According to RPBE, titanium substituting for aluminum at the Σ7 (321)[-111] symmetric tilt grain boundary in CsCl-type RuAl (one solute atom per 1.00 nm²) (remark: not checked against measurements) has a ΔE<sub>seg</sub> for the lowest-energy segregation site, bulk RuAl substitutional reference (negative = attractive) of 0.04 eV.